According to DFT (r2SCAN), Cu2Ca3Ge2 [Pbcm] has an avg. Bader charge (Ca) of 1.33 e, an avg. Bader charge (Cu) of -0.51 e and an avg. Bader charge (Ge) of -1.49 e.
According to DFT (r2SCAN), Ga3RhSc3Si2 [P-62m] has an avg. Bader charge (Sc) of 1.52 e, an avg. Bader charge (Rh) of -1.40 e, an avg. Bader charge (Ga) of -0.08 e and an avg. Bader charge (Si) of -1.47 e.
At the DFT (r2SCAN) level, VTiBa2S6 [C2/m] shows an avg. Bader charge (Ba) of 1.55 e, an avg. Bader charge (Ti) of 1.84 e, an avg. Bader charge (V) of 1.61 e and an avg. Bader charge (S) of -1.09 e.
At the DFT (r2SCAN) level, MnMoZr [Imma] shows an avg. Bader charge (Zr) of 1.31 e, an avg. Bader charge (Mo) of -0.88 e and an avg. Bader charge (Mn) of -0.44 e.